DFT results

Calculations on a Ga substitutional next to a N substitutional (Ga$_{Ge}$–N$_{Ge}$) in alpha-germanium (at the measured lattice, charge 0, C3v symmetry) with RPBE yield a mean bond length d_N–Ge from the defect N to its 3 nearest Ge atoms (64-atom host supercell, 1×1×1 k-mesh) of 2.099 angstrom.